Compound, Symmetry, Theory, Remark, Result
MgGa2Se4, No. 166, PET-OMat-S+D3(BJ) (machine-learned potential), -, elastic constant C44 3.81 GPa; Poisson's ratio (Voigt–Reuss–Hill average) 0.325
HfMo3Ga2C2, P3m1, SevenNet-l3i5 (machine-learned potential), -, elastic constant C44 68.69 GPa; Poisson's ratio (Voigt–Reuss–Hill average) 0.338; polycrystalline P-wave velocity 5.157 km/s; S-wave velocity of the polycrystalline material 2.550 km/s; ΘD (elastic) 351.6 K
Ta2Zr2CN, No. 156, PET-OMAD-S (machine-learned potential), -, elastic constant C44 58.13 GPa; Poisson's ratio (Voigt–Reuss–Hill average) 0.308; polycrystalline P-wave velocity 5.151 km/s; S-wave velocity of the polycrystalline material 2.714 km/s; ΘD (elastic) 369.0 K
AgCuZnSiTe4, No. 82, PET-OMat-S (machine-learned potential), -, elastic constant C44 28.81 GPa; ω_max(Γ) of the simulation cell 315.2 1/cm; Poisson's ratio (Voigt–Reuss–Hill average) 0.297; polycrystalline P-wave velocity 3.605 km/s; S-wave velocity of the polycrystalline material 1.935 km/s; ΘD (elastic) 209.4 K
CdHg4Te5, No. 82, GGA-PBEsol, -, elastic constant C44 20.41 GPa; Poisson's ratio (Voigt–Reuss–Hill average) 0.350; polycrystalline P-wave velocity 2.843 km/s; S-wave velocity of the polycrystalline material 1.367 km/s; ΘD (elastic) 140.7 K
EuTi2Ir2, I4/mmm, PET-OMat-S (machine-learned potential), -, elastic constant C44 36.97 GPa; Poisson's ratio (Voigt–Reuss–Hill average) 0.353; polycrystalline P-wave velocity 4.129 km/s; S-wave velocity of the polycrystalline material 1.966 km/s; ΘD (elastic) 242.8 K
In3Ga5Sb8, No. 156, PET-OMat-S (machine-learned potential), -, elastic constant C44 18.78 GPa; Poisson's ratio (Voigt–Reuss–Hill average) 0.269; empirically estimated Vickers hardness 3.259 GPa; polycrystalline P-wave velocity 3.583 km/s; S-wave velocity of the polycrystalline material 2.014 km/s; ΘD (elastic) 209.0 K
ZrNb2W3, No. 123, PET-MAD-S 1.6 (machine-learned potential), -, elastic constant C44 46.63 GPa; Poisson's ratio (Voigt–Reuss–Hill average) 0.363; polycrystalline P-wave velocity 4.181 km/s; S-wave velocity of the polycrystalline material 1.936 km/s; ΘD (elastic) 249.6 K
TiMoRu, No. 129, SevenNet-l3i5 (machine-learned potential), -, elastic constant C44 57.67 GPa; Poisson's ratio (Voigt–Reuss–Hill average) 0.402; polycrystalline P-wave velocity 5.570 km/s; S-wave velocity of the polycrystalline material 2.255 km/s; ΘD (elastic) 307.1 K
SnSi4C5, No. 119, PET-MAD-S 1.6+D3(BJ) (machine-learned potential), -, elastic constant C44 189.8 GPa; Poisson's ratio (Voigt–Reuss–Hill average) 0.193; empirically estimated Vickers hardness 22.98 GPa; polycrystalline P-wave velocity 9.655 km/s; S-wave velocity of the polycrystalline material 5.957 km/s; ΘD (elastic) 872.6 K
MgTlBiCl6, No. 149, DFT-LDA, doubtful: it relaxed to a cell whose proportions differ from the given one's by over 8%, elastic constant C44 9.45 GPa; Poisson's ratio (Voigt–Reuss–Hill average) 0.369; polycrystalline P-wave velocity 2.775 km/s; S-wave velocity of the polycrystalline material 1.263 km/s; ΘD (elastic) 139.1 K
MgPd4Zn2Ga, No. 123, MACE-MPA-0 (machine-learned potential), -, elastic constant C44 65.97 GPa; Poisson's ratio (Voigt–Reuss–Hill average) 0.362; polycrystalline P-wave velocity 4.145 km/s; S-wave velocity of the polycrystalline material 1.927 km/s; ΘD (elastic) 262.3 K